We ran DFT-r2SCAN on Ni2 W1 Zn1 [Fm-3m, no. 225] and found that its mean atomic volume is 12.4 Å3/atom.

We ran r2SCAN+rVV10 on Cd1 Pb1 Se4 Tl2 [C2, no. 5] and found that its mean atomic volume is 27.1 Å3/atom.

We ran DFT-r2SCAN on B1 Cu1 S3 [P2<sub>1</sub>/c, no. 14] and found that its mean atomic volume is 17.6 Å3/atom.

We ran DFT-r2SCAN on CaTiS2 [R-3m] and found that its mean atomic volume is 19.3 Å3/atom.